Simulation summary

1. gaseous CoOCl2: r2SCAN-D4//ωB97X-D3(BJ) energy of the sextet relative to the quartet 51.9 kJ/mol